DFT results

[r2SCAN] AlRhIrTi in Imm2: bulk elastic modulus = 233 GPa
[PBEsol+DMFT] VTe2 in P-3m1, point defect Sn_V, site fraction 1/9: largest lasting magnetic moment of any d shell in the paramagnetic regime = 1.540 μB, maximum equal-time d-shell moment = 2.328 μB
[r2SCAN] SnZnCu2SeTe3(010) slab in Cm, t_film = 12.7 Å: conduction band minimum below the vacuum level = 4.30 eV
[r2SCAN+SOC] NbTaC2(101) slab in I4_1/amd, t_film = 4.0 Å: vacuum work function = 3.25 eV